| Formula | Space group | Method | Remark | Result |
|---|---|---|---|---|
| LaNiIrAl5 | Imm2 | DFT (r2SCAN) | - | stiffness coefficient c44 50.5 GPa; stiffness coefficient c55 57.8 GPa; stiffness coefficient c66 82.9 GPa |
| B2 ScAl | Pm-3m | DFT (r2SCAN) | - | stiffness coefficient c11 100 GPa; stiffness coefficient c12 72.7 GPa; stiffness coefficient c44 100 GPa |
| Al1 Mg1 Ni1 Ru1 | No. 216 | DFT (r2SCAN) | - | stiffness coefficient c11 262 GPa; stiffness coefficient c12 106 GPa; stiffness coefficient c44 108 GPa |
| Ti2VMo6 | C2/m | DFT (r2SCAN) | - | stiffness coefficient c44 96.7 GPa; stiffness coefficient c55 93.1 GPa; stiffness coefficient c66 85.3 GPa; stiffness coefficient c15 -9.1 GPa; stiffness coefficient c25 35.0 GPa; stiffness coefficient c35 -12.9 GPa |
| triclinic H3BO3 | P-1 | r2SCAN+rVV10 | - | stiffness coefficient c44 17.9 GPa; stiffness coefficient c55 5.9 GPa; stiffness coefficient c66 8.4 GPa; stiffness coefficient c14 1.8 GPa; stiffness coefficient c15 1.0 GPa; stiffness coefficient c16 0.5 GPa |
| HfTi4Al | Cmmm | DFT (r2SCAN) | - | stiffness coefficient c11 121 GPa; stiffness coefficient c12 86.4 GPa; stiffness coefficient c13 77.8 GPa; stiffness coefficient c22 143 GPa; stiffness coefficient c23 91.8 GPa; stiffness coefficient c33 137 GPa |
| P1 Pr1 S1 | No. 62 | DFT (r2SCAN) | - | stiffness coefficient c44 38.2 GPa; stiffness coefficient c55 37.5 GPa; stiffness coefficient c66 43.4 GPa |
| CrRh2Pt8 | C2/m | DFT (r2SCAN) | - | stiffness coefficient c11 378 GPa; stiffness coefficient c12 204 GPa; stiffness coefficient c13 149 GPa; stiffness coefficient c22 348 GPa; stiffness coefficient c23 204 GPa; stiffness coefficient c33 370 GPa |
| Fe1 La3 Zn1 | No. 12 | DFT (r2SCAN) | - | stiffness coefficient c46 3.1 GPa |
| In1 Mg2 Y1 | No. 123 | DFT (r2SCAN) | - | stiffness coefficient c11 75.5 GPa; stiffness coefficient c12 58.7 GPa; stiffness coefficient c13 27.1 GPa; stiffness coefficient c33 87.0 GPa; stiffness coefficient c44 44.2 GPa; stiffness coefficient c66 55.5 GPa |
| Ca2 Ir2 Si1 | No. 15 | DFT (r2SCAN) | - | stiffness coefficient c11 194 GPa; stiffness coefficient c12 87.4 GPa; stiffness coefficient c13 99.0 GPa; stiffness coefficient c22 125 GPa; stiffness coefficient c23 66.4 GPa; stiffness coefficient c33 173 GPa |
| B2 P1 Ta3 | No. 194 | DFT (r2SCAN) | - | stiffness coefficient c11 403 GPa; stiffness coefficient c12 118 GPa; stiffness coefficient c13 175 GPa; stiffness coefficient c33 430 GPa; stiffness coefficient c44 220 GPa |
| Ca1 O3 Sn1 | No. 74 | DFT (r2SCAN) | - | stiffness coefficient c44 72.1 GPa; stiffness coefficient c55 78.9 GPa; stiffness coefficient c66 66.4 GPa |
| AgZnNi2F8 | C2/m | r2SCAN+U | - | stiffness coefficient c44 21.1 GPa; stiffness coefficient c55 40.7 GPa; stiffness coefficient c66 10.4 GPa; stiffness coefficient c15 12.1 GPa; stiffness coefficient c25 5.0 GPa; stiffness coefficient c35 2.5 GPa |
| CaCoPtGe2 | I-4m2 | DFT (r2SCAN) | - | stiffness coefficient c11 176 GPa; stiffness coefficient c12 47.1 GPa; stiffness coefficient c13 71.4 GPa; stiffness coefficient c33 170 GPa; stiffness coefficient c44 53.3 GPa; stiffness coefficient c66 39.2 GPa |
| Cr2 Na2 Np1 S6 | No. 12 | DFT (r2SCAN) | - | stiffness coefficient c44 21.7 GPa; stiffness coefficient c55 17.0 GPa; stiffness coefficient c66 41.9 GPa; stiffness coefficient c15 -3.3 GPa; stiffness coefficient c25 8.6 GPa; stiffness coefficient c35 2.1 GPa |
| Ni1 Pd4 Pt1 | No. 12 | DFT (r2SCAN) | - | stiffness coefficient c46 -15.9 GPa |
| Cu1 O1 Sb1 Se2 Sr1 | No. 11 | DFT (r2SCAN) | - | stiffness coefficient c44 29.2 GPa; stiffness coefficient c55 26.5 GPa; stiffness coefficient c66 20.7 GPa; stiffness coefficient c15 2.3 GPa; stiffness coefficient c25 -4.7 GPa; stiffness coefficient c35 10.8 GPa |
| Ag1 Cu2 Mg2 Sc2 Zn1 | No. 115 | DFT (r2SCAN) | - | stiffness coefficient c11 145 GPa; stiffness coefficient c12 34.0 GPa; stiffness coefficient c13 67.5 GPa; stiffness coefficient c33 111 GPa; stiffness coefficient c44 57.3 GPa; stiffness coefficient c66 22.7 GPa |
| YRh2B | Cmcm | DFT (r2SCAN) | elastically unstable | stiffness coefficient c11 241 GPa; stiffness coefficient c12 130 GPa; stiffness coefficient c13 143 GPa; stiffness coefficient c22 222 GPa; stiffness coefficient c23 148 GPa; stiffness coefficient c33 251 GPa |
| Ag1 Cr1 S4 Ti1 | No. 3 | DFT (r2SCAN) | - | stiffness coefficient c44 7.6 GPa; stiffness coefficient c55 11.0 GPa; stiffness coefficient c66 46.0 GPa; stiffness coefficient c15 3.2 GPa; stiffness coefficient c25 4.8 GPa; stiffness coefficient c35 9.7 GPa |
| La2 Ru2 Zn1 | No. 71 | DFT (r2SCAN) | elastically unstable | stiffness coefficient c11 111 GPa; stiffness coefficient c12 102 GPa; stiffness coefficient c13 66.0 GPa; stiffness coefficient c22 149 GPa; stiffness coefficient c23 56.5 GPa; stiffness coefficient c33 150 GPa |
| Ge1 Sc5 Te5 | No. 12 | r2SCAN+rVV10 | - | stiffness coefficient c44 30.6 GPa; stiffness coefficient c55 48.1 GPa; stiffness coefficient c66 30.1 GPa; stiffness coefficient c15 -14.5 GPa; stiffness coefficient c25 0.9 GPa; stiffness coefficient c35 10.6 GPa |
| O5 Si1 Sr1 V1 | No. 15 | r2SCAN+U | - | stiffness coefficient c46 12.0 GPa |